DFT results

Formula & Case & Functional & Remark & Result \\
\hline
aqueous cleavage of the Hf-O bond of Hf(OH)3-OTi(OH)3 (a cluster model of doped or mixed HfO2) by HF with H3O⁺ & extra explicit H2O: 3, etchant: 1 mol/L, preassociated, pathway: metal binds incoming ligand first & ωB97M-V/SMD//B3LYP-D4 & this method missed its lab check; rough, as its top isn't a saddle; the metal has fewer neighbors than in many solids, so may react far more easily than its film; the metal may hold too few waters; ωB97M-V's barriers on metals are below measured ones; forms with a further bridge, which can be much lower, were left out & Δ‡G at 25 °C (greatest increase from the reactants or any preceding local minimum) 74.3 kJ/mol; decadic logarithm of the Eyring–Polanyi rate per bond in s⁻¹ at 25 °C with the pre-formed etchant complex at 1 mol dm⁻³ -0.2 \\
scission of the Si-N bond of Si(OH)2F-NHSiH3 (a Si3N4 model cluster) by OH⁻ in aqueous solution & 3 additional explicit water molecules, 1 M etchant, associative mechanism & ωB97M-V/SMD//B3LYP-D4 & this method missed its lab check; ωB97M-V's Si-N barriers are far below those from measured etch rates & Δ‡G at 25 °C (greatest increase from the reactants or any preceding local minimum) 49.7 kJ/mol; per-bond log10 TST rate (rate in s⁻¹) for 1 M etchant at T = 25 °C 4.1; dilute-limit log k at 25 °C (k = second-order Eyring rate constant per bond in M⁻¹ s⁻¹) 7.5 \\